Computed values

rev-vdW-DF2 run on Li₅VO₅ (C2/m, no. 12) (remark: doubtful) finished: electron effective mass m* = 1.25 m₀
DD-RSH-CAM run on AuAsO₂ (P2₁/m, no. 11), +1.6% biaxial strain in the (001) plane finished: calculated bandgap energy = 2.75 eV
r²SCAN run on ZrTi₂O (Cmmm, no. 65) finished: mean density of states in a window of roughly ±0.4 eV centred on E_F = 0.559 states/eV per atom
HSE run on Co₂VSi₂ (I4/mmm, no. 139) (remark: without LO-TO splitting) finished: maximum zone-center phonon frequency (no LO-TO splitting) = 587 1/cm
r²SCAN run on CdIr2Sn2 (P-3m1), +1% biaxial strain in the (0001) plane finished: volume per atom = 19.6 Å3/atom
BLYP run on SrIr₂O₆ (P3̄1m, no. 162) finished: mean density of states in a window of roughly ±0.2 eV centred on E_F = 0.872 states/eV per atom, spin polarization near E_F = 2.29 %, largest local magnetic moment (spin contribution) = 0.172 μ_B
N12 run on In₄GaP₂Sb₃ (R3m, no. 160), +2.4% biaxial strain in the (0001) plane finished: calculated bandgap energy = 0.00 eV
GGA-PBEsol run on YGaCO (R3̄m, no. 166), on the lattice of ScGaCO finished: lowest q = 0 optical phonon frequency ν_opt (minus sign if imaginary) = 77.24 1/cm
r2SCAN+D3(BJ) run on silicon phosphide (R3m, no. 160) finished: energy relative to the R3̄m phase = 0.41 meV atom⁻¹
PET-OMat-S (machine-learned potential) run on CoPt₂ (Immm, no. 71) finished: volume per atom = 14.3 Å3/atom
GGA-PBEsol run on beryllium peroxide (Pa3̄, no. 205) (remark: without LO-TO splitting) finished: maximum zone-center phonon frequency (no LO-TO splitting) = 939 1/cm
GGA-PBEsol run on LiInTe2 (P-3m1) (remark: without LO-TO splitting) finished: maximum zone-center phonon frequency (no LO-TO splitting) = 250 1/cm
GFN1-xTB (tight binding) run on Ga5P4Sb (I-4m2), on the lattice of In5P4Sb finished: lowest q = 0 optical phonon frequency ν_opt (minus sign if imaginary) = 46.10 1/cm
PET-MAD-S 1.6 (machine-learned potential) run on strontium orthogermanate (I4/mmm, no. 139), -1% biaxial strain in the (001) plane finished: volume per atom = 12.8 Å3/atom
r²SCAN run on MgZn₃Se₂STe (Pm, no. 6) finished: static dielectric constant ε_0 = 9.0
HSE run on europium disilicide (P6/mmm, no. 191) (remark: not the ground state; doubtful: it relaxed to a cell whose proportions differ from the given one's by over 8%; without LO-TO splitting) finished: maximum zone-center phonon frequency (no LO-TO splitting) = 450 1/cm